crystal & system & method & remark & E$_B$(O 1s) (adsorbate-free surface E$_{vac}$ = 0, calibrated to one experimental line) [eV] & O 1s BE shift from the substrate signal [eV] \\
\hline
SiO$_2$(101) (α-cristobalite, single SiOH: 4.9 nm⁻²) & surface O atom (bonded to H and Si, and to Hf of the adsorbate; level with the adsorbate-free surface's top heavy atom) beside the adsorbed product of the step Hf-O-H* + ZnEt2 → Hf-O-ZnEt* + C2H6 (earlier: HfCl4 binds at O-H and loses Cl as HCl, then H2O replaces the grafted group's Cl with OH, releasing HCl (three times)), adsorbed at a surface density of 0.61 × 10¹⁴ per cm² & HSE06 ΔSCF on r2SCAN+rVV10 geometries & its lab check passed, but had no case like this; the product may have lower forms & 539.58 & 1.63 \\
hydroxylated m-HfO$_2$(-111) with terminal and bridging OH coverages of 2.3 and 2.3 nm⁻² & O atom (bonded to C and Si) of intact adsorbed SiPh(OMe)3, adsorbed at a surface density of 0.76 × 10¹⁴ per cm² & PBEsol ΔSCF on r2SCAN+rVV10 geometries & its lab check passed, but had no case like this & 536.60 & 1.26 \\
hydroxylated α-Al$_2$O$_3$ (0001) facet with bridge-bonded OH at a surface concentration of 15.3/nm² & O atom (in C10H14IrO4; bonded to C and Ir; O-C 1.28 Å, O-Ir 1.99 Å; one of 2 alike) of the adsorbed product of the step O-H* + Ir(acac)3 → O-Ir(acac)2* + Hacac, adsorbed at a surface density of 0.73 × 10¹⁴ per cm² & HSE06 ΔSCF on r2SCAN+rVV10 geometries & its lab check passed, but had no case like this; the product may have lower forms & 536.39 & 2.23 \\